First-principles data

Task: estimate the r²SCAN+rVV10 result for the reaction [C5H7O2]* + Mo(C6H6)2 → [C5H7O2]Mo(C6H6)* + C6H6 at a full inhibitor layer of acetylacetone (enol) (bound by Hacac → C5H7O2* + ½ H2; 3.4 per nm²), less one molecule per cell, on bare TiN(100) (1.78 nm² cell) (remark: not checked against measurements; a structure isn't fully relaxed; the top may be a constrained point on the way into the layer).
Answer: transition-state energy relative to the separated reactants 0.83 eV

Task: estimate the r²SCAN+rVV10 result for the reaction O-H* + InCp → O-In* + CpH (InCp = (cyclopentadienyl)indium) at a full inhibitor layer of (dimethylamino)trimethylsilane (bound by SiMe3(NMe2) + H* → SiC3H9* + C2H7N; 2.5 per nm²) on a-HfO2 with a surface OH coverage of 6.7 per nm² (1.19 nm² cell) (remark: one patch of a glass that a learned potential made).
Answer: Bader partial charge on the reacting O atom in the transition-state structure -1.32 e, Bader partial charge on the reacting H atom in the transition-state structure 0.45 e, Bader partial charge on the reacting In atom in the transition-state structure 0.79 e and Bader partial charge on the reacting C atom in the transition-state structure -0.20 e

Task: estimate the r²SCAN+rVV10 result for MoO2Cl2 adsorbed on Cu(100) carrying one Cl per two surface atoms in fourfold hollows, c(2×2) ordered (1.01 nm² cell) (remark: not checked against measurements).
Answer: energy of molecular adsorption, with negative values meaning bound -0.43 eV

Task: estimate the optB88-vdW//r²SCAN+rVV10 result for the reaction SiMe2(tBu)(NMe2) → SiMe2(tBu)* + NMe2* (SiMe2(tBu)(NMe2) = (tert-butyl)(dimethylamino)dimethylsilane) on pristine W(110) (1.13 nm² cell) (remark: r2SCAN+rVV10 missed its lab check on barriers).
Answer: barrier height measured from the adsorbed state 1.07 eV and transition-state energy relative to the separated reactants 0.08 eV

Task: estimate the HSE06-D3(BJ)//r²SCAN+rVV10 result for the reaction C2F3O2* + H2O → CF3COOH + OH* at a full inhibitor layer of CF3COOH (bound by CF3COOH + OH* → C2O2F3* + H2O; 3.4 per nm²) on a-SiO2 with a surface OH coverage of 4.1 per nm² (1.45 nm² cell) (remark: r2SCAN+rVV10 missed its lab check on layers' densities and losses; one patch of a glass that a learned potential made; the slab has a lower form).
Answer: final-state energy with products adsorbed, relative to reactants at infinite separation -0.43 eV, reaction energy from the separated reactants to the separated products 0.27 eV, ΔE, separated reactants → separated products, annealed surface -0.09 eV and product desorption energy 0.70 eV

Task: estimate the transition-state theory on optB88-vdW//r²SCAN+rVV10 result for the reaction [C5H14NSi]* + Hf(NMe2)4 → NMe2* + [C5H14NSi]Hf(NMe2)3* (Hf(NMe2)4 = tetrakis(dimethylamido)hafnium) at a full inhibitor layer of (dimethylamino)trimethylsilane (bound by SiMe3(NMe2) → SiC5H14N* + ½ H2; 2.2 per nm²) on bare Ru(10-10) (0.92 nm² cell, gas at 10 Pa) (remark: not checked against measurements; a structure isn't fully relaxed; crowded by its periodic images; from a constrained structure, not a true saddle; its electronic state is in doubt; r2SCAN+rVV10's magnetism here may be an artefact; with estimated vibrations).
Answer: log10(k/s⁻¹) from the adsorbed state at 250 °C -24.1